DFT results

NiAs-type PtSn / PBEsol / N(E) within ~0.2 eV of EF 0.364 states/eV per atom / mean Fermi velocity ⟨vF⟩ 9.804 10⁵ m/s
La3Mg, (111)-oriented film, thickness ≈ 12 Å, Ag substituted for the outermost La / PBE (remark: doubtful) / N(E) within ~0.2 eV of EF 0.653 states/eV per atom
tetragonal TiV4Si3 in #140, (101) facet, 10.6-Å-thick slab / PBE / N(E) within ~0.2 eV of EF 0.868 states/eV per atom
monoclinic AuCu2Sn3 in #12, (110) facet, 4.1-Å-thick slab / LDA / N(E) within ~0.2 eV of EF 0.476 states/eV per atom
CoRu, (001)-oriented film, thickness ≈ 12 Å, Mn substituted for the outermost Ru / r2SCAN / N(E) within ~0.2 eV of EF 1.032 states/eV per atom / spin polarization ratio near the Fermi energy -2.60 % / highest spin magnetic moment among all atomic sites 3.623 Bohr magnetons
cubic BaCuInH6 in #216 / PBE / N(E) within ~0.2 eV of EF 0.130 states/eV per atom
trigonal CrSeTe in #156, ultrathin sheet, 3-layer slab / rev-vdW-DF2 / N(E) within ~0.2 eV of EF 0.538 states/eV per atom / spin polarization ratio near the Fermi energy 63.69 % / highest spin magnetic moment among all atomic sites 2.596 Bohr magnetons
hexagonal NbSe2 in #194, ultrathin sheet, 4-layer slab / PBE+D3(BJ) / N(E) within ~0.2 eV of EF 0.867 states/eV per atom
2H-VS2 / LDA / N(E) within ~0.2 eV of EF 0.944 states/eV per atom / highest spin magnetic moment among all atomic sites 0.000 Bohr magnetons
fluorite-type PtAl2 in #225, (110) facet, 12.6-Å-thick slab / rSCAN / N(E) within ~0.2 eV of EF 0.407 states/eV per atom
4H-Ag in #194, (0001) facet, 11.7-Å-thick slab / LDA / N(E) within ~0.2 eV of EF 0.293 states/eV per atom
MnP-type PtSi, (001) facet, 11.8-Å-thick slab / r2SCAN / N(E) within ~0.2 eV of EF 0.251 states/eV per atom
monoclinic TiMoSi4 in #13, (001) facet, 11.8-Å-thick slab / LDA / N(E) within ~0.2 eV of EF 0.471 states/eV per atom
C54-TiSi2, (010) facet, 4.1-Å-thick slab / PBEsol / N(E) within ~0.2 eV of EF 0.770 states/eV per atom
trigonal CoCuSn2 in #164, (10-10) facet, 6.9-Å-thick slab / PBE / N(E) within ~0.2 eV of EF 0.655 states/eV per atom
monoclinic ZrTiSi2 in #11, (010) facet, 3.7-Å-thick slab / PBE / N(E) within ~0.2 eV of EF 0.721 states/eV per atom
orthorhombic Ag3Sn in #59, (100) facet, 7.1-Å-thick slab / PBE / N(E) within ~0.2 eV of EF 0.292 states/eV per atom
CSi7 in Cm, (010) surface, 5.4 Å film / PBEsol / N(E) within ~0.2 eV of EF 0.214 states/eV per atom
Sn, (001)-oriented film, thickness ≈ 9 Å, Bi substituted for the outermost Sn / LDA / N(E) within ~0.2 eV of EF 0.538 states/eV per atom
4H(b)-TaSe2, ultrathin sheet, 1L / PBE+D3(BJ) / N(E) within ~0.2 eV of EF 0.611 states/eV per atom
trigonal Zr3CN2 in #164, (10-10) facet, 8.5-Å-thick slab / PBEsol / N(E) within ~0.2 eV of EF 0.335 states/eV per atom
monoclinic ZrTiGe2Si2 in #5, (100) facet, 4.4-Å-thick slab / PBE / N(E) within ~0.2 eV of EF 0.590 states/eV per atom
TiNiSi2 in Pmmn, (001) surface, 9.7 Å film / PBEsol / N(E) within ~0.2 eV of EF 0.668 states/eV per atom
cubic MoC in #216, (110) facet, 4.9-Å-thick slab / PBE / N(E) within ~0.2 eV of EF 0.378 states/eV per atom
tetragonal InPbTe2 in #123 / PBE / N(E) within ~0.2 eV of EF 0.402 states/eV per atom / mean Fermi velocity ⟨vF⟩ 5.668 10⁵ m/s
TlGaSeTe in R3m, sheet, 2 layers / LDA / N(E) within ~0.2 eV of EF 0.122 states/eV per atom
orthorhombic FeCoB2 in #31, (100) facet, 9.0-Å-thick slab / PBEsol / N(E) within ~0.2 eV of EF 0.593 states/eV per atom / spin polarization ratio near the Fermi energy -55.46 % / highest spin magnetic moment among all atomic sites 1.936 Bohr magnetons
Hf4PtCd in C2/m, (100) surface, 16.9 Å film / PBEsol / N(E) within ~0.2 eV of EF 1.092 states/eV per atom
La2NiS4 in I4/mmm, (100) surface, 4.7 Å film / PBE / N(E) within ~0.2 eV of EF 0.654 states/eV per atom / spin polarization ratio near the Fermi energy -31.82 % / highest spin magnetic moment among all atomic sites 0.310 Bohr magnetons
hexagonal Ru2B3 in #194 / PBE / N(E) within ~0.2 eV of EF 0.205 states/eV per atom
TiNbGe2Si2 in C2, (100) surface, 6.4 Å film / revPBE / N(E) within ~0.2 eV of EF 0.546 states/eV per atom
rhombohedral PdNi in #166, (11-20) facet, 6.6-Å-thick slab / LDA / N(E) within ~0.2 eV of EF 1.609 states/eV per atom / spin polarization ratio near the Fermi energy -72.91 % / highest spin magnetic moment among all atomic sites 0.872 Bohr magnetons